DFT results

Q: What does LAK on r2SCAN geometries give for a Ga atom (bonded to 6 O at 1.85 to 2.13 Å) in amorphous In-Ga-O with In:Ga = 2:1 (defect-free quenched configuration #3) (remark: such values missed their lab check; a learned potential made the glass)?
A: The quadrupole interaction constant C_Q of the ⁷¹Ga nucleus is -13.2 MHz.